Calculations on an O atom (of a hydroxyl; neighbours In at 2.08 Å (which has 5 O), In at 2.21 Å (6 O); H at 0.983 Å; 0.98 Å from the defect) at interstitial H (charge -1; as a hydroxyl; nearest metals In at 2.5 Å, In at 2.8 Å, In at 2.8 Å, Ga at 2.8 Å and Zn at 2.9 Å) in a-InGaZnO (In:Ga:Zn = 10:1:1) with r2SCAN meta-GGA (remark: not checked against measurements; a learned potential made the glass; it may ionize in a larger cell; metals trap two of the electrons, and in HSE06 such forms are almost never as stable as charge +1; includes a lasting rearrangement of the glass; without the cell's charged background, about 0.2 eV higher per unit of positive charge; with the core hole its sign may differ) yield an initial-state ΔBE(O 1s) vs. the O mean in the defect-free film of -0.04 eV and an initial-state contribution to the O 1s binding energy shift, referenced to the same atom with no defect present of 0.17 eV.
With r2SCAN+rVV10//rev-vdW-DF2, we obtain for the reaction Mo(N(CH3)2)2(NH2)* → Mo(N(CH3)2)(NH2)* + N(CH3)2* on Mo/N-terminated β-Mo2N(001) (remark: this method puts whole depositions too far uphill) an energy change of the surface reaction, each species adsorbed on its own of -0.16 eV.
With DD-PBE0 on HSE06 geometries, we obtain for interstitial Si in zinc-blende SiGe in F-43m (an ordered alloy, charge -1, spin 1/2, about C1 symmetry, nucleus: Si with 4 Ge at 2.38 to 2.40 Å, 5.17 Å from the atom with the most spin, the higher in isotropic coupling's size of 2 such) (remark: the state is in doubt; probably depends on the cell's size) a N↑ − N↓ in the atom's Voronoi cell of 0.011 electrons.
With one-shot HSE06 on r2SCAN+rVV10 orbitals and geometries, we obtain for a free-standing (010) slab of monoclinic (P21/c) HfO2 with 6 cation layers (with 3 H2O taken up on each face per 26 Å² cell) (remark: the same calculation in r2SCAN+rVV10 missed its lab check) a specific surface energy (mean of both faces, relative to the crystal and free H2O at 0 K) of -0.4 J m⁻² and a total-energy change on adsorption per H2O added to the pristine slab (negative if stabilizing) of -1.010 eV.